Computed values

| compound | case | theory | remark | dopant segregation energy relative to the middle of the slab (negative = favorable) [eV per Gd] |
|---|---|---|---|---|
| isolated slab with 6 metal-atom layers built from bulk antipolar Pbca Hf<sub>0.5</sub>Zr<sub>0.5</sub>O<sub>2</sub> in the (001) orientation | indexed on a 10.0 × 5.2 × 5.1 Å cell, Hf and Zr in alternate planes, bare, doped with 2 Gd for Hf and 1 O vacancy per 53 Å² cell, dopants in the second cation layer | LDA on r2SCAN+rVV10 geometries | the same calculation in r2SCAN+rVV10 missed its lab check; includes a lasting rearrangement of the host; the doped film is only metastable with the dopants in the middle; includes a rearrangement of a face with the dopants in the middle | -0.706 |
| a free-standing (001) film of 6 cation layers cut from antipolar orthorhombic (Pbca) ZrO2 | indexed on a 10.1 × 5.3 × 5.1 Å cell, bare, doped with 2 Gd for Zr and 1 O vacancy per 53 Å² cell, dopants in the second cation layer | one-shot HSE06 on r2SCAN+rVV10 orbitals and geometries | the same calculation in r2SCAN+rVV10 missed its lab check; the doped film is only metastable with the dopants in the middle; includes a rearrangement of a face with the dopants in the middle | -0.594 |